| Compound | System | Theory | Remark | Total reaction energy of the layer divided by its number of molecules [eV] | Reaction energy for returning the most weakly bound molecule to the layer [eV] |
|---|---|---|---|---|---|
| amorphous SiO2 with 4.1 OH per nm² | full inhibitor layer of methanesulfonic acid (bound by MeSO3H + OH* → CH3SO3* + H2O), 1.45 nm² cell, 3.4 molecules per nm² | HSE06-D3(BJ)//r2SCAN+rVV10 | r2SCAN+rVV10 missed its lab check on layers' densities and losses; one patch of a glass that a learned potential made; the slab has a lower form | -0.26 | -0.17 |
| bare W(110) | full inhibitor layer of 1,3-diisopropylimidazol-2-ylidene (bound by IiPr → C9H15N2* + ½ H2), 1.48 nm² cell, 1.3 molecules per nm² | rev-vdW-DF2//r2SCAN+rVV10 | r2SCAN+rVV10 missed its lab check on layers' densities and losses | -3.33 | -3.25 |